DFT results

SbInSe2Te in Cm / rVV10 / K_0 35 GPa
monoclinic Li2ThSnSe4 in P2/m / PBEsol / K_0 40 GPa
tetragonal AuAlSiSe4 in I-4 / HSE12 / K_0 41 GPa
tetragonal Ag2SeI4 in I4/m / GFN1-xTB (tight binding) / K_0 12 GPa